DFT results

crystal  space group  system  theory  remark  result
CsHgSb  P63/mmc  Sn substituting for Sb, 25% Sn  r2SCAN+D3(BJ)  doubtful: the moment doesn't fit the electron count, so bands are partly filled on this k-mesh  net spin magnetization integrated over the cell 0.547 μ_B; maximum site-projected spin moment 0.247 μ_B
cristobalite-type BAsO₄  -  neutral missing B atom, 30-atom simulation cell  DFT-PBE  -  net spin magnetization integrated over the cell 3 μ_B; maximum site-projected spin moment 0.679 μ_B
ZrS3  P21/m  V substituting for Zr, under +2% of biaxial strain in the (001) plane, 25% V  DFT (LDA)  -  net spin magnetization integrated over the cell 1 μ_B; maximum site-projected spin moment 1.068 μ_B
tetragonal Mn₃O₄  I4₁/amd  substitutional Cd on the Mn site (site 1 of 2), on 1 of 12 sublattice sites  revPBE  not the ground state  net spin magnetization integrated over the cell 47 μ_B; maximum site-projected spin moment 4.535 μ_B
trigonal ordered Ga₀.₅Al₀.₅N  P3m1  neutral missing N atom (next to 1 Al and 3 Ga), biaxially strained by +0.5% in the (0001) plane, cell of 36 atoms  DFT-PBEsol  doubtful: the moment doesn't fit the electron count, so bands are partly filled on this k-mesh  net spin magnetization integrated over the cell 0.554 μ_B; maximum site-projected spin moment 0.059 μ_B
orthorhombic InAl₅Sb₆  C222  neutral missing Al atom (site 2 of 3), 24-atom simulation cell  PBE+D3(BJ)  doubtful  net spin magnetization integrated over the cell 0.000 μ_B; maximum site-projected spin moment 0.000 μ_B
B20 CoSi  P213  neutral Co-on-Si antisite, 32-atom cell  DFT-PBE  doubtful: the moment doesn't fit the electron count, so bands are partly filled on this k-mesh  net spin magnetization integrated over the cell 4.408 μ_B; maximum site-projected spin moment 1.726 μ_B
CuPt-ordered In₀.₅Al₀.₅P  -  neutral missing P atom (next to 3 Al and 1 In), 28-atom simulation cell  DFT-PBE  -  net spin magnetization integrated over the cell 1 μ_B; maximum site-projected spin moment 0.049 μ_B
Cs2AgBiF6  Fm-3m  Pb substituting for Ag, 1 in 4  PBE0  doubtful  net spin magnetization integrated over the cell 1 μ_B
monoclinic ordered AlP₀.₂₅As₀.₇₅  Cm  neutral missing As atom (site 4 of 4), 32-atom simulation cell  DFT-PBEsol  doubtful  net spin magnetization integrated over the cell 0.333 μ_B; maximum site-projected spin moment 0.107 μ_B
orthorhombic ordered Hf₀.₂₅Zr₀.₂₅Ti₀.₅O₂  Cmm2  substitutional Bi on the Hf site, on 1 of 4 sublattice sites  r2SCAN+D3(BJ)-ATM  -  net spin magnetization integrated over the cell 1 μ_B; maximum site-projected spin moment 0.116 μ_B
C15 TaCo₂  Fd-3m  substitutional Zn on the Co site, on 1 of 16 sublattice sites  DFT-PBE  doubtful  net spin magnetization integrated over the cell 2.187 μ_B
SnSiO4  Cmmm  N substituting for O (4-fold site), 12.5% N  DFT-r2SCAN  -  net spin magnetization integrated over the cell 1 μ_B; maximum site-projected spin moment 0.673 μ_B
CoAl₂O₄ spinel  -  neutral missing Al atom, 28-atom simulation cell  DFT-PBE  doubtful  net spin magnetization integrated over the cell 0.001 μ_B; maximum site-projected spin moment 2.865 μ_B
monoclinic ZnCr₂O₂Se₂  Cm  substitutional Bi on the Se site (site 2 of 3), on 1 of 8 sublattice sites  DFT-PBEsol  -  net spin magnetization integrated over the cell 23 μ_B; maximum site-projected spin moment 2.483 μ_B
Sn3N4  P31c  Ga substituting for Sn (site 1 of 2), 1 in 12  DFT-r2SCAN  doubtful  net spin magnetization integrated over the cell 0.499 μ_B; maximum site-projected spin moment 0.134 μ_B
AlB2P3  P3m1  Pb substituting for Al, 1 in 4  rSCAN  doubtful  net spin magnetization integrated over the cell 0.452 μ_B; maximum site-projected spin moment 0.058 μ_B
CsCNS  Pnma  Sb substituting for S, 25% Sb  PBE+D3(BJ)  -  net spin magnetization integrated over the cell 1 μ_B; maximum site-projected spin moment 0.306 μ_B
trigonal AlBN₂  P3m1  neutral missing N atom (next to 1 Al and 3 B), biaxially strained by -1% in the (0001) plane, cell of 36 atoms  DFT-PBEsol  doubtful: the moment doesn't fit the electron count, so bands are partly filled on this k-mesh  net spin magnetization integrated over the cell 0.778 μ_B; maximum site-projected spin moment 0.042 μ_B
rhombohedral Sc₂BiFeO₆  R3  neutral Bi-on-Sc antisite defect (site 1 of 2), 40-atom simulation cell  SCAN  -  net spin magnetization integrated over the cell 20 μ_B; maximum site-projected spin moment 4.089 μ_B
cubic ordered Cd₀.₇₅Zn₀.₂₅Te  P-43m  substitutional Ga on the Zn site, on 1 of 4 sublattice sites  DFT-r2SCAN  doubtful  net spin magnetization integrated over the cell 0.499 μ_B; maximum site-projected spin moment 0.122 μ_B
Na6AuCuO4  Cmmm  neutral Cu vacancy, 48-atom cell  DFT-PBE  -  net spin magnetization integrated over the cell 1 μ_B; maximum site-projected spin moment 0.293 μ_B
AsSbS3  C2/m  neutral Sb vacancy, 30-atom cell  r2SCAN+D3(BJ)  doubtful: the moment doesn't fit the electron count, so bands are partly filled on this k-mesh  net spin magnetization integrated over the cell 0.740 μ_B; maximum site-projected spin moment 0.067 μ_B
rhombohedral ordered Sr₀.₂Ca₀.₈S  R-3m  substitutional As on the S site (site 2 of 3), on 1 of 15 sublattice sites  revPBE  -  net spin magnetization integrated over the cell 1 μ_B; maximum site-projected spin moment 0.604 μ_B